Simulation summary

HSE predicts that a thin (010)-oriented layer of Pb₃Sn₂Se₅ (about 9 Å thick ({100} on the underlying cubic axes), with Zn for the outermost Sn) has a computed bandgap of 0.73 eV.
HSE gives HfFeGe [P4/nmm, No. 129] a computed bandgap of 0.00 eV.
HSE12s gives AgCu3 [Imma] a computed bandgap of 0.00 eV.
GLLB-SC gives Ba₃Sr₃S₂Te₂Se₂ [P2/m, No. 10] a computed bandgap of 3.50 eV.
r²SCAN gives the (101) facet of ThFe₂Ge₂ [I4/mmm, No. 139] (3.8 Å film) a computed bandgap of 0.00 eV.
HSE gives the (010) facet of Bi₂InSbTe₆ [Imm2, No. 44] (12.7 Å film) a computed bandgap of 0.00 eV.
HSE predicts that the (101) facet of Sr₆Sb₃O₂ [I4/mmm, No. 139] (4.9 Å film) has a computed bandgap of 0.00 eV.
DFT-LDA gives the (110) facet of Ti₂WNi [P4/mmm, No. 123] (10.9 Å film) a computed bandgap of 0.00 eV.
DFT-LDA predicts that Ga₂Al₂NP₃ [R3m, No. 160] has a computed bandgap of 0.00 eV.
optB86b-vdW gives the (110) facet of MgZrIrIn [F4̄3m, No. 216] (9.3 Å film) a computed bandgap of 0.00 eV.
optPBE-vdW gives PtTa₂Te₃Se₃ [Cm, No. 8] a computed bandgap of 0.00 eV.
MS-PBEl gives the (001) facet of Ti₃ZnAl [Cmcm, No. 63] (7.8 Å film) a computed bandgap of 0.00 eV.